Calculations on GaAs [F-43m] (under a constant hydrostatic tension of 2 GPa, in shear on (111) along [11-2], other stresses relaxed, stress and strain counted from the hydrostatic state) with RPBE yield a true shear stress at a shear strain of 21% of 4.56 GPa, a true shear stress at a shear strain of 24.5% of 4.93 GPa, a true shear stress at a shear strain of 28% of 5.21 GPa, a true shear stress at a shear strain of 31.5% of 5.37 GPa, a true shear stress at a shear strain of 35% of 5.41 GPa and a true shear stress at a shear strain of 38.5% of 5.40 GPa.
With PBEsol, we obtain for tantalum [Im-3m] ((112)[-1-11] shear loading, all other σij = 0) a true shear stress at a shear strain of 1.4% of 0.88 GPa, a true shear stress at a shear strain of 3.5% of 2.15 GPa, a true shear stress at a shear strain of 7% of 4.11 GPa, a true shear stress at a shear strain of 10.5% of 5.50 GPa and a true shear stress at a shear strain of 14% of 6.29 GPa.
Calculations on carbon [Fd-3m] ((110)[001] shear loading, all other σij = 0) with r²SCAN yield a true shear stress at a shear strain of 1.4% of 8.26 GPa, a true shear stress at a shear strain of 3.5% of 20.6 GPa, a true shear stress at a shear strain of 7% of 40.5 GPa, a true shear stress at a shear strain of 10.5% of 59.2 GPa, a true shear stress at a shear strain of 14% of 75.6 GPa and a true shear stress at a shear strain of 17.5% of 87.5 GPa.
With RPBE, we obtain for ZnO [P63mc] (wurtzite structure, in shear on (0001) along [1-100], other stresses relaxed) a true shear stress at a shear strain of 21% of 6.67 GPa, a true shear stress at a shear strain of 24.5% of 7.37 GPa, a true shear stress at a shear strain of 28% of 7.90 GPa, a true shear stress at a shear strain of 31.5% of 8.26 GPa, a true shear stress at a shear strain of 33.5% of 8.33 GPa and a true shear stress at a shear strain of 35% of 8.30 GPa.
Calculations on tungsten [Im-3m] (sheared along [-1-11] on the (112) plane with hydrostatic pressure held at 8 GPa, remaining stresses relaxed, stress and strain referenced to the hydrostatically compressed crystal) with RPBE yield a true shear stress at a shear strain of 1.4% of 2.25 GPa, a true shear stress at a shear strain of 3.5% of 5.53 GPa, a true shear stress at a shear strain of 7% of 10.4 GPa, a true shear stress at a shear strain of 10.5% of 14.4 GPa, a true shear stress at a shear strain of 14% of 17.0 GPa and a true shear stress at a shear strain of 17.5% of 18.0 GPa.
With RPBE, we obtain for zirconium diboride [P6/mmm] (AlB2 structure, sheared on the (10-11) plane in the [-12-10] direction, all other stresses zero) a true shear stress at a shear strain of 21% of 39.8 GPa, a true shear stress at a shear strain of 24.5% of 42.5 GPa, a true shear stress at a shear strain of 26.7% of 43.4 GPa, a true shear stress at a shear strain of 27.4% of 43.5 GPa, a true shear stress at a shear strain of 28% of 43.5 GPa and a true shear stress at a shear strain of 28.9% of 42.6 GPa.
Calculations on cadmium telluride [F-43m] ((111)[11-2] shear loading, all other σij = 0) with PBEsol yield a true shear stress at a shear strain of 1.4% of 0.14 GPa, a true shear stress at a shear strain of 3.5% of 0.35 GPa, a true shear stress at a shear strain of 7% of 0.66 GPa, a true shear stress at a shear strain of 10.5% of 0.92 GPa, a true shear stress at a shear strain of 14% of 1.13 GPa and a true shear stress at a shear strain of 17.5% of 1.31 GPa.
With RPBE, we obtain for an ordered substitutional alloy with B occupying 1/16 of the Si sites in silicon [Fd-3m] (neutral Si15B supercell, space group F-43m, (111)[11-2] shear, all other stress components relaxed) a true shear stress at a shear strain of 21% of 7.55 GPa, a true shear stress at a shear strain of 24.5% of 7.80 GPa, a true shear stress at a shear strain of 28% of 7.89 GPa, a true shear stress at a shear strain of 31.5% of 7.98 GPa, a true shear stress at a shear strain of 35% of 7.83 GPa and a true shear stress at a shear strain of 38.5% of 7.58 GPa.
With PBEsol, we obtain for molybdenum [Im-3m] ((112)[11-1] shear loading, all other σij = 0) (remark: past the first instability in r2SCAN) a true shear stress at a shear strain of 28% of 21.0 GPa, a true shear stress at a shear strain of 31.5% of 21.9 GPa, a true shear stress at a shear strain of 35% of 22.3 GPa, a true shear stress at a shear strain of 38.5% of 21.9 GPa and a true shear stress at a shear strain of 42% of 20.6 GPa.
With PBEsol, we obtain for aluminum nitride [P6_3mc] (wurtzite phase, under pure shear stress on the (11-20) plane in the [0001] direction) (remark: past the first instability in r2SCAN) a true shear stress at a shear strain of 28% of 24.2 GPa, a true shear stress at a shear strain of 29.8% of 23.8 GPa and a true shear stress at a shear strain of 31.5% of 21.7 GPa.
With PBEsol, we obtain for ruthenium aluminide [Pm-3m] (shear plane (110), shear direction [001], isotropic tension held at 2 GPa, remaining stresses relaxed, with the hydrostatically expanded crystal as the stress and strain reference) (remark: past the first instability in r2SCAN) a true shear stress at a shear strain of 21% of 17.9 GPa, a true shear stress at a shear strain of 22.5% of 17.9 GPa, a true shear stress at a shear strain of 24.5% of 17.8 GPa and a true shear stress at a shear strain of 28% of 17.3 GPa.
With r²SCAN, we obtain for indium phosphide [F-43m] ((111)[-1-12] shear loading, all other σij = 0) a true shear stress at a shear strain of 21% of 6.85 GPa, a true shear stress at a shear strain of 24.5% of 7.86 GPa and a true shear stress at a shear strain of 28% of 8.56 GPa.